Simulation summary

crystal  space group  method  result
monoclinic C15H18BrNO4S  No. 4  r²SCAN+rVV10  b-axis electron effective mass 2.4 m_0; conduction-band effective mass along c 4.6 m_0
monoclinic Ba2RhNpS6  No. 12  r²SCAN  electron effective mass m* along a direction tilted 2° from the reciprocal axis a* 1.5 m_0; b-axis electron effective mass 3.5 m_0; electron effective mass at 2° from the c axis 6.4 m_0
monoclinic Ba(O2)F  No. 8  r²SCAN  electron m* at 10° relative to the a axis 1.5 m_0; b-axis electron effective mass 6.0 m_0; electron effective mass at 10° from the normal to the ab plane 10 m_0
monoclinic LiS2  No. 14  r²SCAN  electron effective mass m* along a direction tilted 11° from the reciprocal axis a* 0.39 m_0; electron effective mass at 11° from the c axis 1.5 m_0; b-axis electron effective mass 2.3 m_0
Cs3YSb2  Ibam  r²SCAN+rVV10  effective mass of electrons along the crystallographic a axis 0.44 m_0; b-axis electron effective mass 0.61 m_0; conduction-band effective mass along c 0.69 m_0
monoclinic RbTl2SbO4  No. 8  r²SCAN  electron effective mass at 13° from the c axis 0.48 m_0; b-axis electron effective mass 0.97 m_0; electron effective mass m* along a direction tilted 13° from the reciprocal axis a* 1.1 m_0
orthorhombic Fr2PtP2  No. 63  r²SCAN+rVV10  effective mass of electrons along the crystallographic a axis 0.54 m_0; b-axis electron effective mass 0.71 m_0; conduction-band effective mass along c 0.73 m_0
Cd2Ge2As3P  C2  r²SCAN+rVV10  electron effective mass m* along a direction tilted 8° from the reciprocal axis a* 0.040 m_0; electron effective mass at 8° from the c axis 0.055 m_0; b-axis electron effective mass 0.057 m_0
Tl2Ni3PtSe6  P-3m1  r²SCAN  ab-plane effective electron mass 0.35 m_0; conduction-band effective mass along c 0.99 m_0
monoclinic Na4U3TiN8  No. 5  r²SCAN  b-axis electron effective mass 5.9 m_0; effective mass of electrons along the crystallographic a axis 14 m_0
rhombohedral K3Na3MgCl8  No. 166  r²SCAN+rVV10  ab-plane effective electron mass 0.47 m_0; conduction-band effective mass along c 0.45 m_0
monoclinic Cu2HgI2Cl2  No. 3  r²SCAN+rVV10  conduction-band effective mass at 4° from [10−1] 0.18 m_0; b-axis electron effective mass 0.41 m_0; me* along [101] 0.49 m_0
monoclinic CsIrO4  No. 15  r²SCAN  electron effective mass at 10° from the c axis 7.0 m_0; electron effective mass m* along a direction tilted 10° from the reciprocal axis a* 11 m_0
monoclinic Ag2Zn(SCN)4  No. 15  r²SCAN  b-axis electron effective mass 0.89 m_0; conduction-band effective mass along c 0.94 m_0; electron effective mass m* parallel to the reciprocal axis a* 24 m_0
orthorhombic BaYAuTe2S  No. 63  r²SCAN+rVV10  effective mass of electrons along the crystallographic a axis 0.36 m_0; conduction-band effective mass along c 0.79 m_0; b-axis electron effective mass 0.89 m_0
Cs2RaAm2O7  I4/mmm  r²SCAN  ab-plane effective electron mass 2.6 m_0